We ran transition-state theory on rev-vdW-DF2//r2SCAN+rVV10 on the reaction HfCl4 → HfCl3* + Cl* at a full inhibitor layer of 1-hexyne (bound by BuCCH → C6H9* + ½ H2; 5.4 per nm²) on bare W(110) slab (10 Pa gas pressure, 1.48 nm² cell) (remark: not checked against measurements; from a constrained structure, not a true saddle; other bonds change too; the inhibitors move aside, over an unknown barrier; the top may be a constrained point on the way into the layer; with estimated vibrations) and found that its log10 kr (reverse reaction, kr in s⁻¹) at 250 °C is 7.6.
We ran transition-state theory on optB88-vdW//r2SCAN+rVV10 on the reaction Ru(tmm)(CO)3 → Ru(tmm)(CO)2* + CO* (Ru(tmm)(CO)3 = tricarbonyl(trimethylenemethane)ruthenium) at a full inhibitor layer of hexafluoroacetylacetone (enol) (bound by Hhfac → C5HO2F6* + ½ H2; 2.7 per nm²) on bare Cu(111) slab (10 Pa gas pressure, 1.48 nm² cell) (remark: not checked against measurements; a higher saddle may lie on the way; a product has no bond to the surface, and might desorb; from a constrained structure, not a true saddle; the inhibitors move aside, over an unknown barrier; with estimated vibrations) and found that its log10 kr (reverse reaction, kr in s⁻¹) at 250 °C is 3.8.
When the reaction O-H* + Hf(OtBu)4 → O-Hf(OtBu)3* + tBuOH (Hf(OtBu)4 = tetrakis(tert-butoxo)hafnium) at a full inhibitor layer of bis(dimethylamino)dimethylsilane (bound by SiMe2(NMe2)2 + H* → SiC4H12N* + C2H7N; 2.1 per nm²) on a-SiO₂ with an OH site density of 4.1 sites/nm² (10 Pa gas pressure, 1.45 nm² cell) is calculated with transition-state theory on r2SCAN+rVV10 (remark: not checked against measurements; one patch of a glass that a learned potential made; the slab has a lower form; with estimated vibrations), the log10 kr (reverse reaction, kr in s⁻¹) at 250 °C is 6.0 and the log10 of the reactive uptake coefficient at 250 °C is -16.7.
We ran transition-state theory on ωB97M-V//r2SCAN+rVV10 on the reaction HfCl4 → HfCl3* + Cl* at a full inhibitor layer of HCOOH (bound by HCOOH + OH* → CHO2* + H2O; 6.7 per nm²), less one molecule per cell, on a-HfO₂ with an OH site density of 6.7 sites/nm² (10 Pa gas pressure, 1.19 nm² cell) (remark: not checked against measurements; from a constrained structure, not a true saddle; one patch of a glass that a learned potential made; other bonds change too; with estimated vibrations) and found that its log10 kr (reverse reaction, kr in s⁻¹) at 250 °C is 0.1.
We ran transition-state theory on optB88-vdW//r2SCAN+rVV10 on the reaction Ru(dmbd)(CO)3 → C9H9O3Ru* + H* (by C-H scission; Ru(dmbd)(CO)3 = tricarbonyl(2,3-dimethylbutadiene)ruthenium) at a full inhibitor layer of acetic acid (bound by AcOH → C2H3O2* + ½ H2; 7.6 per nm²), less one molecule per cell, on bare Ru(0001) (1.57 nm² cell, gas at 10 Pa) (remark: not checked against measurements; a product has no bond to the surface, and might desorb; with estimated vibrations) and found that its log10 kr (reverse reaction, kr in s⁻¹) at 250 °C is 2.6.
When the reaction O-H* + GaCl3 → O-GaCl2* + HCl on a-Al₂O₃ with an OH site density of 7.2 sites/nm² (10 Pa gas pressure, 1.11 nm² cell) is calculated with transition-state theory on rev-vdW-DF2//r2SCAN+rVV10 (remark: this method missed its lab check on sticking probabilities; one patch of a glass that a learned potential made; other bonds change too; the saddle covers only part of the step; the slab has a lower form; with estimated vibrations), the log10 kr (reverse reaction, kr in s⁻¹) at 250 °C is 9.9 and the log10 of the reactive uptake coefficient at 250 °C is -0.6.
We ran transition-state theory on rev-vdW-DF2//r2SCAN+rVV10 on the reaction Hf(NMe2)4 → C8H23HfN4* + H* (by C-H scission; Hf(NMe2)4 = tetrakis(dimethylamido)hafnium) at a full inhibitor layer of butanal (bound by butanal → C4H7O* + ½ H2; 5.9 per nm²) on bare Mo(110) slab (10 Pa gas pressure, 1.54 nm² cell) (remark: not checked against measurements; a higher saddle may lie on the way; a product has no bond to the surface, and might desorb; with estimated vibrations) and found that its log10 kr (reverse reaction, kr in s⁻¹) at 250 °C is -7.7.
We ran transition-state theory on optB88-vdW//r2SCAN+rVV10 on the reaction [C2H5O]* + MoF6 → F* + [C2H5O]MoF5 at a full inhibitor layer of ethanol (bound by EtOH → C2H5O* + ½ H2; 6.7 per nm²) on clean (100)-oriented TiN surface (10 Pa gas pressure, 1.78 nm² cell) (remark: not checked against measurements; each molecule is taken to wait as the bound ion; from a constrained structure, not a true saddle; other bonds change too; with estimated vibrations) and found that its log10 kr (reverse reaction, kr in s⁻¹) at 400 °C is 4.7.
We ran transition-state theory on HSE06-D3(BJ)//r2SCAN+rVV10 on the reaction N-H* + MoO2Cl2 → N-MoO2Cl* + HCl at a full inhibitor layer of 1,2,4-triazole (bound by triazole + NH2* → C2H2N3* + NH3; 3.4 per nm²) on a-Si₃N₄ with 4.3 NH₂/nm² and 4.3 NH/nm² (10 Pa gas pressure, 1.16 nm² cell) (remark: not checked against measurements; its edge-sharing tetrahedra may be unusually reactive; one patch of a glass that a learned potential made; other bonds change too; the slab has a lower form; with estimated vibrations) and found that its log10 kr (reverse reaction, kr in s⁻¹) at 400 °C is 7.9, its EA (Arrhenius) for volatile product desorption at 400 °C is 0.75 eV and its log10 of the desorption rate constant of the gaseous product in s⁻¹ at 400 °C is 9.9.